Calculated properties

| formula | case | functional | remark | transition level above valence band of 4H-SiC (0/-1) [eV] |
|---|---|---|---|---|
| carbon in place of silicon close to where SiO2 meets the polar surfaces of the 4H polytype of SiC | 0.8 Å into the 4H-SiC from interface 1, the Si face, (0001), of 4H-SiC against SiO2, at a site bonded to 3 C + 1 O | r2SCAN | one site in one model; a metastable level in HSE06; the same calculation in HSE06 missed its lab check | 2.37 |